Simulation summary

Crystal & Space group & Functional & ρ [g/cm³] & Mean NN distance [Å] & Lattice constant a [Å] & ⟨d⟩ from the Ni site to its 8 NNs [Å] & measured \\
\hline
cubic NiSc & Pm$\bar{3}$m, no. 221 & DFT (r2SCAN) & 5.529 & 2.724 & 3.146 & 2.724 & a = 3.171 Å (CsCl type) \\